Computed values

Crystal; Symmetry; Case; Functional; Remark; Result
magnesium monoxide; Fm3̄m; Sc–B defect pair (ScMg–BMg), charge +2, Cs symmetry, local vibrational mode: the highest of 4; PBEsol at r2SCAN's lattice; its lab check passed, but had no case like this; harmonic wavenumber 1139 cm-1
oxidation of Ge(SiH₃)₂(OH)-SiH₃ (cluster model of SiGe) at the Ge-Si bond by CH₃CO₃H in the presence of HF in water; -; 1 mol dm⁻³ preassociated etchant, 3 further water molecules treated explicitly, oxidation in one elementary step; B3LYP-D4/C-PCM; "this method missed its lab check; ωB97M-V's barriers for Ge and SiGe are far above those from measured etch rates"; Gibbs energy rise at 25 °C (between the two points that set ωB97M-V's barrier) 56.5 kJ/mol
elemental ruthenium; P6₃/mmc; H_i-N_i defect pair, 96-atom host supercell; RPBE on rescaled r2SCAN geometries; not checked against measurements; binding energy (of the most stable configuration found, positive if they attract) 0.012 eV
Cl at the Σ5 (310)[001] symmetric tilt boundary in body-centred cubic W; -; on W sites, solute coverage 6.3 atoms/nm²; LAK + Landauer transport; "the same calculation in r2SCAN missed its lab check on pure metals' clean boundaries; the solute changed the boundary's structure; may not be converged"; "specific resistance added to the clean boundary's 1.48 fΩ m²; specific resistance 2.77 fΩ m²; mean electron reflection probability 67.9 %; Landauer conductance per area 0.2454 ×10¹⁵ S/m²"
ZrC; Fm-3m; In migration by the vacancy mechanism, on C's site, paired with a vacancy of C; optB86b-vdW on r2SCAN geometries; not checked against measurements; solute-vacancy binding energy (positive if they attract) 0.10 eV
amorphous gallium zinc oxide with an atomic Ga:Zn ratio of 1:2; -; "O atom (bonded to 1 Ga and 2 Zn; 3.47 Å from the defect) at interstitial H (charge -1; as H on metal; nearest metals Zn at 1.6 Å, Zn at 1.7 Å, Ga at 2.5 Å, Zn at 2.9 Å and Zn at 2.9 Å)"; LAK on r2SCAN geometries; "such values missed their lab check; a learned potential made the glass; usually not the lowest form at this charge; includes a lasting rearrangement of the glass"; quadrupole coupling C_Q of ¹⁷O 4.42 MHz
an extra S atom in amorphous TiSi; -; in one cell, at the most stable site, with nearby atoms Ti 2.39, Ti 2.41, Ti 2.45, Ti 2.46, Ti 2.46, Ti 2.48 Å away, without zero-point energy; r2SCAN meta-GGA; "not checked against measurements; a site's energy may be too low, if the glass itself settled; a most stable site has a host atom moved to another place, and a lower one may have been missed; a learned potential made the glass"; solution energy at the most stable site (per atom, from triplet S2 gas) -2.23 eV
H₃O⁺-assisted hydrolysis of InF₂(H₂O)–NHIn(OH)₂(H₂O) (a cluster mimicking InN) at the In–N bond in water; -; 3 extra explicit H2O, [etchant] = 1 M, hydrolysis pathway; ωB97M-V/C-PCM//B3LYP-D4; "this method missed its lab check; the change with temperature is unreliable; the metal has fewer neighbors than in many solids, so may react far more easily than its film; the metal may hold too few waters; ωB97M-V's barriers on metals are below measured ones; forms with a further bridge, which can be much lower, were left out"; "log10 of the Eyring rate per bond in s⁻¹ (80 °C, 1 mol/L of etchant) 2.5; log10 of the Eyring rate per bond in s⁻¹ (160 °C, 1 mol/L of etchant) 4.6"
gaseous SnCl3(OiPr); -; name: trichloro(isopropoxo)tin; binary-encounter-Bethe (BEB) theory on G0W0 levels//ωB97X-D3(BJ); not checked against measurements; electron energy at the peak of the ionization cross section 72 eV
a-In–Ga–Zn–O with cation ratio In:Ga:Zn = 2:3:1; -; "O atom (bonded to 2 In and 1 Ga; 3.24 Å from the defect) at an O vacancy holding one H (charge -1; as H on metal; the missing O was bonded to 2 In and 2 Ga; nearest metals In at 1.6 Å, In at 2.1 Å, Ga at 2.2 Å, Ga at 2.3 Å and Zn at 3.4 Å)"; r2SCAN meta-GGA; "such values missed their lab check; a learned potential made the glass; metals trap two of the electrons, and in HSE06 such forms are almost never as stable as charge +1"; "quadrupole coupling C_Q of ¹⁷O 6.72 MHz; field-gradient asymmetry η 0.28"
zinc-blende gallium monoarsenide; F4̄3m; Si interstitial (Siᵢ), zero net charge; r2SCAN + T-matrix and Boltzmann transport; "this method missed its lab check; its structure depends on the supercell's size"; "threshold defect concentration (lowering the lattice thermal conductivity at 300 K by 10%) 2.5e+18 cm⁻³; threshold defect concentration (lowering the lattice thermal conductivity at 300 K by 50%) 4.2e+19 cm⁻³"
hydroxylated α-cristobalite SiO₂(101) (single silanols, 4.9 OH/nm²); -; "reaction O-Sn(OMe)3* + H2O → O-Sn(OH)(OMe)2* + MeOH (co-reactant's ligand exchange; following O-H* + Sn(OMe)4 → O-Sn(OMe)3* + MeOH; the grafted Sn is bonded to one O and one OH of the surface), calculated in a cell of 1.63 square nanometers"; r2SCAN+rVV10; -; "highest occupied level of the slab (before the step, relative to vacuum) -6.70 eV; lowest unoccupied level of the slab (before the step, relative to vacuum) -2.82 eV; change in the cell's outward dipole (at the transition state, from the surface before the step) 0.21 e Å"